At the r2SCAN level, cobalt disilicide (Fm-3m) (CaF2-type, uniaxial tensile stress along [100] superimposed on a fixed hydrostatic pressure of 4 GPa, other stresses relaxed, stress and strain measured from the pressurized state) (remark: run without spin, though a magnetic state lies lower at the highest stress; past the first instability in r2SCAN) shows a true tensile stress at 60% strain of 46.9 GPa, a true tensile stress at 62.5% strain of 46.7 GPa, a true tensile stress at 65% strain of 46.4 GPa and a true tensile stress at 67.5% strain of 45.9 GPa.
According to PBEsol, an ordered alloy formed by replacing 1 out of every 16 Si atoms with Mg in silicon (Fd-3m) (charge-neutral Si₁₅Mg cell with F-43m symmetry, under [111] uniaxial tensile stress, remaining stresses zero) (remark: the structure may change to another form before the highest stress) has a true tensile stress at 10% strain of 9.98 GPa, a true tensile stress at 12.5% strain of 12.2 GPa, a true tensile stress at 12.8% strain of 12.2 GPa, a true tensile stress at 13.1% strain of 12.5 GPa, a true tensile stress at 13.4% strain of 12.6 GPa and a true tensile stress at 13.8% strain of 12.7 GPa.
According to PBEsol, hafnia (P2₁/c) (baddeleyite cell with a < b < c and β = 100°, uniaxially strained normal to the (001) plane at fixed in-plane lattice parameters) has a true tensile stress at 8.6% strain of 19.1 GPa and a true tensile stress at 9% strain of 4.22 GPa.
At the r2SCAN level, an ordered alloy formed by replacing 1 out of every 8 Al atoms with Sn in aluminum nitride (P6₃mc) (wurtzite, charge-neutral Al₇SnN₈ supercell, space group P3m1, uniaxial tension along [0001], other stress components relaxed) (remark: run without spin, though a magnetic state lies lower at the highest stress) shows a true tensile stress at 11.9% strain of 29.8 GPa and a true tensile stress at 12.5% strain of 29.3 GPa.
According to r2SCAN, carbon (Fd-3m) (stretched along [111] with all other stress components relaxed to a constant 2 GPa hydrostatic tension, stress and strain in excess of their hydrostatic values) has a true tensile stress at 1% strain of 11.8 GPa, a true tensile stress at 2.5% strain of 27.9 GPa, a true tensile stress at 5% strain of 50.8 GPa, a true tensile stress at 7.5% strain of 68.2 GPa, a true tensile stress at 10% strain of 80.0 GPa and a true tensile stress at 12.5% strain of 84.5 GPa.
At the RPBE level, titanium nitride (Fm-3m) (stretched along [111], otherwise unconstrained) shows a true tensile stress at 1% strain of 4.05 GPa, a true tensile stress at 2.5% strain of 10.0 GPa, a true tensile stress at 5% strain of 19.6 GPa, a true tensile stress at 7.5% strain of 28.7 GPa, a true tensile stress at 10% strain of 37.5 GPa and a true tensile stress at 12.5% strain of 45.7 GPa.
According to PBEsol, iridium (Fm-3m) (stretched along [100], otherwise unconstrained) has a true tensile stress at 1% strain of 4.95 GPa, a true tensile stress at 2.5% strain of 12.1 GPa, a true tensile stress at 5% strain of 23.0 GPa, a true tensile stress at 7.5% strain of 32.3 GPa and a true tensile stress at 10% strain of 39.7 GPa.
At the RPBE level, an ordered alloy formed by replacing 1 out of every 8 Ga atoms with C in gallium arsenide (F-43m) (charge-neutral Ga₇CAs₈ cell with F-43m symmetry, under [111] uniaxial tensile stress, remaining stresses zero) (remark: past the peak, where the crystal may have given way) shows a true tensile stress at 8.4% strain of 4.36 GPa.
At the PBEsol level, nickel monoaluminide (Pm-3m) ([100] tensile test at a constant confining pressure of 4 GPa, other stresses relaxed, stress and strain measured from the hydrostatically compressed state) shows a true tensile stress at 30% strain of 21.0 GPa, a true tensile stress at 32.5% strain of 24.6 GPa, a true tensile stress at 35% strain of 28.1 GPa and a true tensile stress at 37.5% strain of 31.5 GPa.
According to PBEsol, aluminum (Fm-3m) (one-dimensional strain normal to (100), laterally clamped) (remark: past the first instability in r2SCAN) has a true tensile stress at 24% strain of 12.4 GPa, a true tensile stress at 27% strain of 12.8 GPa, a true tensile stress at 30% strain of 13.1 GPa, a true tensile stress at 33% strain of 13.2 GPa, a true tensile stress at 36% strain of 13.2 GPa and a true tensile stress at 39% strain of 13.1 GPa.
According to r2SCAN, molybdenum disilicide (I4/mmm) (C11b structure, [001] tension at a constant hydrostatic pressure of 8 GPa, other stress components relaxed, stress and strain relative to the hydrostatic state) (remark: past the first instability in r2SCAN) has a true tensile stress at 12.5% strain of 40.5 GPa, a true tensile stress at 15% strain of 43.3 GPa, a true tensile stress at 17.5% strain of 44.8 GPa, a true tensile stress at 20% strain of 45.2 GPa, a true tensile stress at 22.5% strain of 44.3 GPa and a true tensile stress at 25% strain of 43.0 GPa.
According to r2SCAN, an ordered alloy formed by replacing 1 out of every 4 Ga atoms with Al in gallium nitride (P6₃mc) (WZ structure, P3m1 Ga₃AlN₄ cell, charge state q = 0, Al substituted on whole (0001) planes, tension ∥ [0001], other σij = 0) has a true tensile stress at 1% strain of 3.65 GPa, a true tensile stress at 2.5% strain of 9.12 GPa, a true tensile stress at 5% strain of 17.8 GPa, a true tensile stress at 7.5% strain of 25.6 GPa, a true tensile stress at 10% strain of 31.8 GPa and a true tensile stress at 12.5% strain of 35.5 GPa.
According to PBEsol, TaN (P-6m2) (WC-type structure, under a constant hydrostatic tension of 2 GPa, in tension along [0001], other stresses relaxed, stress and strain counted from the hydrostatic state) (remark: past the first instability in r2SCAN) has a true tensile stress at 32.5% strain of 115.4 GPa, a true tensile stress at 35% strain of 113.9 GPa and a true tensile stress at 37.5% strain of 111.1 GPa.
At the RPBE level, silicon carbide (P6₃mc) (4H structure, uniaxial strain ⊥ (11-20), zero transverse strain) shows a true tensile stress at 18% strain of 48.8 GPa, a true tensile stress at 21% strain of 51.2 GPa, a true tensile stress at 24% strain of 52.4 GPa, a true tensile stress at 27% strain of 52.7 GPa, a true tensile stress at 30% strain of 52.1 GPa and a true tensile stress at 33% strain of 50.9 GPa.
At the r2SCAN level, rhodium metal (Fm-3m) (stretched along [100], otherwise unconstrained) (remark: run without spin, though a magnetic state lies lower at the highest stress; past the first instability in r2SCAN) shows a true tensile stress at 12.5% strain of 30.5 GPa, a true tensile stress at 15% strain of 32.6 GPa, a true tensile stress at 17.5% strain of 33.6 GPa, a true tensile stress at 20% strain of 34.5 GPa, a true tensile stress at 22.5% strain of 35.2 GPa and a true tensile stress at 25% strain of 35.9 GPa.
According to PBEsol, copper (Fm-3m) (one-dimensional strain normal to (110), laterally clamped) has a true tensile stress at 1.2% strain of 3.04 GPa, a true tensile stress at 3% strain of 6.93 GPa, a true tensile stress at 6% strain of 11.9 GPa, a true tensile stress at 9% strain of 15.4 GPa and a true tensile stress at 12% strain of 18.0 GPa.